Simulation summary

GGA-PBEsol gives MoNbAg2Al4 (Pmm2, #25) (ε_biax = -1.6% in the (100) plane) a mean atomic volume of 15.7 Å^3/atom.
r2SCAN+rVV10 gives ZnSnSeTe (P-6m2) a mean atomic volume of 34.4 Å^3/atom.
GGA-PBEsol gives Cu2InScO4 (P2/m, #10) a mean atomic volume of 13.2 Å^3/atom.
MACE-MPA-0 (machine-learned potential) gives ordered AlP0.5As0.5 (Cm, #8) (P = 1.5 GPa) a mean atomic volume of 21.6 Å^3/atom.